Simulation summary

r²SCAN run on CaMgS2 [Cmcm] finished: average Bader charge of Ca = 1.51 e, average Bader charge of Mg = 1.70 e, average Bader charge of S = -1.60 e
r²SCAN run on CoPt3 [R-3m] finished: average Bader charge of Co = 0.56 e, average Bader charge of Pt = -0.19 e
r²SCAN run on SrRh6SiAs3 [P-6m2] finished: average Bader charge of Sr = 1.35 e, average Bader charge of Rh = -0.30 e, average Bader charge of Si = 0.87 e, average Bader charge of As = -0.14 e
r²SCAN run on Mg2Ag2Bi [P4/mbm] finished: average Bader charge of Mg = 1.53 e, average Bader charge of Ag = -1.29 e, average Bader charge of Bi = -0.47 e
r²SCAN run on Sc2CuGe2 [P4/mbm] finished: average Bader charge of Sc = 1.50 e, average Bader charge of Cu = -0.49 e, average Bader charge of Ge = -1.25 e
r²SCAN run on CaCr2O7 [P21] finished: average Bader charge of Ca = 1.67 e, average Bader charge of Cr = 2.20 e, average Bader charge of O = -0.87 e
r²SCAN run on FeNi [C2/m] finished: average Bader charge of Fe = 0.28 e, average Bader charge of Ni = -0.28 e
r2SCAN+rVV10 run on (NH4)2Zn(H2P2O7)2·2H2O [P-1] finished: average Bader charge of N = -1.18 e, average Bader charge of H = 0.58 e, average Bader charge of Zn = 1.47 e, average Bader charge of P = 3.87 e, average Bader charge of O = -1.50 e
r2SCAN+rVV10 run on Rb2MnS2 [Ibam] finished: average Bader charge of Rb = 0.79 e, average Bader charge of Mn = 1.12 e, average Bader charge of S = -1.35 e
r2SCAN+U+rVV10 run on ZrTiBr6 [P-1] finished: average Bader charge of Zr = 2.18 e, average Bader charge of Ti = 1.53 e, average Bader charge of Br = -0.62 e
r²SCAN run on Zr2TiNi2Pd2As4 [Pm] finished: average Bader charge of Zr = 1.65 e, average Bader charge of Ti = 1.43 e, average Bader charge of Ni = -0.15 e, average Bader charge of Pd = -0.51 e, average Bader charge of As = -0.85 e
r²SCAN run on La11Pd4Ag9 [Cmmm] finished: average Bader charge of La = 1.33 e, average Bader charge of Pd = -1.25 e, average Bader charge of Ag = -1.08 e
r²SCAN run on YbCoH3 [Pm-3m] finished: average Bader charge of Yb = 1.45 e, average Bader charge of Co = 0.17 e, average Bader charge of H = -0.54 e
r²SCAN run on La3Co2Si2N3 [I4/mmm] finished: average Bader charge of La = 1.78 e, average Bader charge of Co = -0.62 e, average Bader charge of Si = 0.91 e, average Bader charge of N = -1.97 e
r²SCAN run on Y2Pt7Al12 [P-6] finished: average Bader charge of Y = 1.79 e, average Bader charge of Pt = -3.76 e, average Bader charge of Al = 1.90 e
r²SCAN run on Cs2Al2ZrMo6O24 [P-1] finished: average Bader charge of Cs = 0.93 e, average Bader charge of Al = 2.62 e, average Bader charge of Zr = 2.76 e, average Bader charge of Mo = 2.76 e, average Bader charge of O = -1.10 e